Simulation summary

wurtzite ZnO in No. 186, platinum substituting for zinc (Pt_Zn), charge -1, spin 1/2, about Cs symmetry, nucleus: Zn with 4 O at 1.98 to 1.99 Å, 2.85 Å from the atom with the most spin, mean of 2 alike by DFT-HSE06 (remark: the isotropic part lacks core polarization) → ⁶⁷Zn isotropic hyperfine interaction A_iso -6.22 MHz, b(⁶⁷Zn) (hyperfine convention A∥ = a + 2b) 1.13 MHz